DFT results

Crystal & Space group & System & Theory & Remark & Result \\
\hline
clean AlN(0001)-2×2 with Al adatoms & - & reaction AsH3(g) → AsH2* + H* (dissociative adsorption; AsH2 goes to the Al rest atom and H to the Al adatom) at an adatom and the nearest rest atom (bare Al and bare Al), 1.00 nm² cell & transition-state theory on rev-vdW-DF2//r2SCAN+rVV10 & r2SCAN+rVV10 missed its lab check on barriers; one fragment hasn't reached its own site & log10 of the number of barrier crossings per second per free site from the gas at 1 Torr and 1100 °C 4.3; log10 of the number of barrier crossings per second per free site from the gas at 1 Torr and 1350 °C 4.1; log10 of the number of barrier crossings per second per free site from the gas at 1 Torr and 1600 °C 4.0; log10 of the rate constant (s⁻¹) for reaction from the adsorbed state at 1100 °C 11.7; log10 of the rate constant (s⁻¹) for reaction from the adsorbed state at 1350 °C 11.9; log10 of the rate constant (s⁻¹) for reaction from the adsorbed state at 1600 °C 12.1 \\
Ru(CH2CHCHCH2)(CO)3_ads → Ru(CO)3_ads + CH2CHCHCH2_ads on the Ru(0001) slab (areal density of preadsorbed CH2CHCHCH2 = 1.9 nm⁻²) & - & 1.59 nm² cell & harmonic transition-state theory on rev-vdW-DF2 & this method missed its lab check on clean surfaces' barriers; may be too fast, as any rise to the separated fragments isn't counted & log10 of the unblocked reaction probability per gas-surface encounter at 300 °C (no blocking by the layer) 0.0 \\
GaF3(01-12) with one added GaF3 unit & - & ligand transfer F* + Si(CH3)4 → CH3* + SiF(CH3)3, which hands CH3 to the added Ga atom (originally bonded to 6 F), 2.01 nm² cell & RPBE//r2SCAN+rVV10 & r2SCAN+rVV10 missed its lab check on barriers; a higher saddle may lie on the way; a surface atom is also pulled from its site; the barrier may be largely the molecule's release from another site; the product has a lower form; the saddle covers only part of the step; the saddle may be that of another motion & max_(i<j) (E_j − E_i) along the reaction path, including desorption 1.07 eV \\
molybdenum mononitride (MoN) & No. 62 & vacancy-mediated Y diffusion, on Mo's site, paired with a vacancy of Mo, axes b < c < a & optB86b-vdW on r2SCAN geometries & not checked against measurements; the perfect host can distort, which makes this less sure; a structure wasn't relaxed in its final electronic state; activation energies built on it missed their lab check & activation energy for migration in the [010] direction 3.39 eV; upper-bound migration barrier for diffusion in the (100) plane 3.59 eV; upper bound on the barrier to 3D long-range migration, E_m 3.73 eV; maximum saddle-point energy of the dopant-moving jumps, with the lowest dopant–vacancy pair as zero 0.97 eV \\
bare GaN(10-10) & - & ordered monolayer of the thiol C10H5F17S (R-SH → RS* + H*, R = 1H,1H,2H,2H-perfluorodecyl, H* on a surface anion), 2.43 molecules per nm², 2 per cell & BEEF-vdW on rev-vdW-DF2 geometries & not checked against measurements & ΔE_rxn per molecule (vs uncoated surface + gas, negative if favourable) -3.36 eV \\
free-standing ZrO2 slab (parent phase: polar orthorhombic Pca21, orientation: (101), cation layers: 8) & - & polar axis c, 1×2 cell, with 1 × (OH⁻ added on the positive face and H⁺ added on the negative face) per 74 Å² cell & r2SCAN on r2SCAN+rVV10 geometries & not checked against measurements; includes the effect of the field from its faces' net charge; the bare film is only metastable & reaction energy relative to the bare film per pair of charges added to the surfaces, with uptake of H2O (negative if favorable) -3.674 eV \\
Ge(100)-(2×1) with each dimer carrying SH on one atom and H on the other, SH always on the same side of the row & - & reaction S-H* + Si2Cl6 → S-Si(SiCl3)Cl2* + HCl (first ligand exchange; SiCl3 = trichlorosilyl), 1.28 nm² cell & RPBE//r2SCAN+rVV10 & not checked against measurements & energy of adsorption before reaction, with negative values for bound states 0.26 eV; energy of the separated products relative to the separated reactants 1.25 eV; energy of the separated products relative to the separated reactants, at the best site found 0.59 eV; E(adsorbed products) − E(separated reactants), before desorption 1.61 eV; desorption energy of the gaseous product -0.36 eV \\
oxygen interstitial defect in a-In-Zn-O, In/Zn = 5/1 & - & at a site where it rests at charge 0 as a peroxide ion, with O bonded to In at 2.19 Å, In at 2.20 Å, In at 2.64 Å, and O bonded to In at 2.13 Å, In at 2.29 Å & HSE06 hybrid DFT & a learned potential made the glass; not checked against measurements, and a related check on crystals missed; a single hole may be bound too weakly; one site in one model; includes a lasting rearrangement of the glass; a lower form of another sort isn't counted & (0/-) charge transition level below the CBM 0.10 eV; (0/-) charge transition level above the VBM 1.81 eV \\
clean Mo(110) surface & - & C atom (bonded to 2 H, and to 3 Mo of the surface) of intact adsorbed CH2, coverage 0.89 per nm² & PBEsol ΔSCF on r2SCAN+rVV10 geometries & not checked against measurements & XPS chemical shift of C 1s vs. C bonded to 4 H in CH4(g) (adsorbate-free surface work function added) -2.51 eV \\
Mo3Al & No. 223 & Be solute, rich limits set by the pure elements or spontaneous vacancies, ignoring other compounds & PBEsol on r2SCAN geometries & the same calculation in r2SCAN missed its lab check; this route is in doubt & equilibrium E_a for Mo-vacancy-assisted diffusion from the ground-state site, Mo-rich 7.27 eV; activation energy for Mo-vacancy-mediated diffusion at equilibrium under Al-rich conditions, referenced to the most stable site 5.67 eV \\
the reactant complex of the gas-phase abstraction Sc(N(CH3)2)3 + O → Sc(CH3NCH2)(N(CH3)2)2 + OH & - & triplet & PBE0-D3(BJ)//ωB97X-D3(BJ) & not checked against measurements & H(298 K) − ΣH(free reactants, 298 K) -245.5 kJ/mol \\
cubic Y2O3 & Ia-3 & Al on Y's site, charge +2, C2 symmetry, local vibrational mode: the 2nd highest of 2, mainly a stretch of O-Al & r2SCAN meta-GGA & its lab check passed, but had no case like this; may lie within the host's longitudinal optical band & harmonic isotopic shift on replacing ¹⁶O with ¹⁸O at a site 1.82 Å from the defect's Al -17.3 1/cm \\
interstitial hydrogen near the interface between Si3N4 and Si(111) & - & 4.1 Å into the Si from interface 2, bonded to 2 Si at charge +1, bonded to 1 Si at charge -1 & HSE06 hybrid DFT & one site in one model; this method missed its lab check & energy of the +1/0 charge transition level above the valence-band maximum of silicon 0.86 eV; CTL (+1/0) depth below the Si CBM 0.27 eV; (+1/0) charge transition level above the VBM of amorphous Si3N4 2.20 eV; trap depth below the conduction band of amorphous Si3N4, +1/0 transition 2.24 eV \\
C & Fd-3m & Ru on C's site, charge -1, spin 1/2, about C3v symmetry, nucleus: C with 3 C at 1.49 to 1.50 Å and 1 Ru at 1.81 Å, 1.81 Å from the atom with the most spin & r2SCAN on HSE06 geometries & - & spin-up minus spin-down electron count in the atom's Voronoi cell 0.219 electrons \\
bare HfO2(-111) in the monoclinic phase & - & reaction Sn(NMe2)4 → Sn(NMe2)3* + NMe2* (dissociative adsorption), 1.31 nm² cell & RPBE//r2SCAN+rVV10 & r2SCAN+rVV10 missed its lab check on barriers; a higher saddle may lie on the way; a lower path may exist; crowded by its periodic images; the saddle covers only a later part of the step; the saddle covers only part of the step & reverse barrier height E_b,rev 0.07 eV \\
am-In2O3 & - & O atom (bonded to 3 In; 3.48 Å from the defect) at interstitial H (charge -1; as a hydroxyl; nearest metals In at 2.5 Å, In at 2.6 Å, In at 2.8 Å, In at 2.8 Å and In at 3.0 Å) & HSE06 on r2SCAN geometries & such values missed their lab check; a learned potential made the glass; it may ionize in a larger cell; metals trap two of the electrons, and in HSE06 such forms are almost never as stable as charge +1; includes a lasting rearrangement of the glass & ¹⁷O quadrupolar coupling constant C_Q 1.86 MHz \\